First-principles data

We ran rev-vdW-DF2 on the band of the Si-O stretch of OH bonded to Hf and Si (one mode per cell) at the reacting site after the step Hf-O-H* + InMe3 → Hf-O-InMe2* + CH4 (earlier: HfCl4 binds at O-H and loses Cl as HCl, then H2O replaces the grafted group's Cl with OH, releasing HCl (three times)) on α-cristobalite SiO2(101) surface with 4.9 single silanol groups per nm² (simulation cell of 1.6 nm²) (remark: not checked against measurements; the product may have lower forms) and found that its infrared intensity I⊥ (per cell, field perpendicular to the surface plane) is 34 km/mol.